Calculations on monoclinic AlGa3N4 [Cm, No. 8] with WC yield an effective mass of electrons of 0.20 m_e.
With DFT (PBEsol), we obtain for cubic Sn2SrCaO6 [Fm-3m, No. 225] an effective mass of electrons of 0.21 m_e.
With DFT (PBEsol), we obtain for MgAg2GeTe4 [I-4] (remark: doubtful: the gap is so narrow that the bands may be inverted) an effective mass of electrons of 0.04 m_e.
With DFT (PBE), we obtain for CaMnF2I2 [R-3m] (remark: doubtful) an effective mass of electrons of 2.73 m_e.
With DFT (PBEsol), we obtain for triclinic ZrHf3O8 [P1, No. 1] an effective mass of electrons of 1.33 m_e.
With PBE+D3(BJ), we obtain for trigonal Ga4In4SSe7 [P3m1, No. 156] (at 8 gigapascals) an effective mass of electrons of 0.45 m_e.
Calculations on trigonal Zn3HgS3Se [P3m1, No. 156] with DFT (PBEsol) yield an effective mass of electrons of 0.10 m_e.
Calculations on orthorhombic MgNa2Se2 [Ibam, No. 72] (uniaxially strained by +2.4% along [001]) with PBEsol+D3(BJ) yield an effective mass of electrons of 0.21 m_e.